Calculations on a neutral Ga-on-Pt antisite (4-fold site) in Ca2Pt3CuGa4 (space group P-4m2) (30-atom cell) with r²SCAN-L yield a DOS near EF (about ±0.4 eV) of 0.450 states/eV per atom.
Calculations on the point defect Br_Te (7-fold site) in copper gold telluride (CuAu2Te4) (space group C2/m) (1 out of 16) with r2SCAN meta-GGA yield a DOS near EF (about ±0.4 eV) of 0.461 states/eV per atom.
With DFT (PBEsol), we obtain for Ge substituting for Al in ThNiAl (space group P31m) (1 in 9) a DOS near EF (about ±0.4 eV) of 0.620 states/eV per atom.
Calculations on BaMn2As2O (space group P4/mmm) with r2SCAN meta-GGA yield a DOS near EF (about ±0.4 eV) of 0.381 states/eV per atom and a largest local magnetic moment (spin contribution) of 3.758 μB.